Calculated properties

At the DFT (r2SCAN) level, ordered GaSb₀.₂₅As₀.₇₅ (No. 215) shows a G_H of 43.26 GPa, an E_Hill of 106.7 GPa, a C11 of 107.5 GPa, a C12 of 46.28 GPa, a C44 of 54.53 GPa and a Hill-averaged Poisson ratio of 0.233. According to PET-MAD-S 1.6+D3(BJ) (machine-learned potential), the V_{Te}× defect (site 1 of 6) in CdZn₅Te₆ (No. 1) (24-atom cell, from the pure elements) has a formation energy of 3.59 eV.